Computed values

According to revPBE, orthorhombic VNbS$_{4}$ (Cmmm, No. 65) (remark: doubtful: a missing or small moment may come from starting with too little spin, or none) has a mean density of states in a window of roughly ±0.2 eV centred on E$_{F}$ of 0.719 states/eV per atom.
According to SCAN, tetragonal KBiNb$_{2}$O$_{6}$ (P4/mmm, No. 123) has a mean density of states in a window of roughly ±0.2 eV centred on E$_{F}$ of 0.430 states/eV per atom.
At the r2SCAN meta-GGA level, monoclinic Pt$_{2}$CuAl$_{5}$ (Pm, No. 6) ((010) in-plane biaxial strain of -1.5%) shows a mean density of states in a window of roughly ±0.2 eV centred on E$_{F}$ of 0.270 states/eV per atom, an energy difference ΔE with respect to the unstrained lattice of 1.233 meV/atom and a mean in-plane stress σ$_{∥}$ (positive = tensile) of -1.334 GPa.
According to DFT (PBE), trigonal TaSiC$_{2}$ (P3m1, No. 156) has a mean density of states in a window of roughly ±0.2 eV centred on E$_{F}$ of 0.209 states/eV per atom.
At the DFT (PBEsol) level, orthorhombic CoFeB (Ima2, No. 46) shows a mean density of states in a window of roughly ±0.2 eV centred on E$_{F}$ of 0.737 states/eV per atom, an electron spin polarization in an energy window around E$_{F}$ of -24.87 % and a maximum local spin moment of 1.943 Bohr magnetons.
At the r2SCAN+rVV10 level, tetragonal Fe$_{2}$CoNi$_{5}$ (P4/mmm, No. 123) shows a mean density of states in a window of roughly ±0.2 eV centred on E$_{F}$ of 0.378 states/eV per atom, an electron spin polarization in an energy window around E$_{F}$ of -32.18 % and a maximum local spin moment of 3.060 Bohr magnetons.
According to DFT (PBEsol), Cr$_{2}$GaC MAX phase (P6$_{3}$/mmc, No. 194) ([1$\bar{1}$00] axis strained by +3%, remaining dimensions unchanged) has a mean density of states in a window of roughly ±0.2 eV centred on E$_{F}$ of 0.915 states/eV per atom and a σ$_{uniaxial}$ (tensile > 0) of 9.429 GPa.
According to PBEsol+SOC, hexagonal YSi$_{2}$ (P6/mmm, No. 191) has a mean density of states in a window of roughly ±0.2 eV centred on E$_{F}$ of 0.615 states/eV per atom.
According to DFT-LDA, hexagonal CoSe (P6$_{3}$/mmc, No. 194) has a mean density of states in a window of roughly ±0.2 eV centred on E$_{F}$ of 0.924 states/eV per atom.
According to DFT (PBEsol), tetragonal LaCoMnSi$_{2}$ (I$\bar{4}$m2, No. 119) has a mean density of states in a window of roughly ±0.2 eV centred on E$_{F}$ of 0.757 states/eV per atom, an electron spin polarization in an energy window around E$_{F}$ of -24.13 % and a maximum local spin moment of 0.637 Bohr magnetons.
According to DFT (PBEsol), tetragonal Si$_{2}$GeC (P$\bar{4}$m2, No. 115) ([110] axis strained by +1.6%, remaining dimensions unchanged) has a mean density of states in a window of roughly ±0.2 eV centred on E$_{F}$ of 0.209 states/eV per atom and an average electron speed at the Fermi level of 4.978 10⁵ m/s.
According to DFT (PBE), tetragonal Sr$_{2}$BiNbO$_{6}$ (P4/mmm, No. 123) has a mean density of states in a window of roughly ±0.2 eV centred on E$_{F}$ of 0.133 states/eV per atom.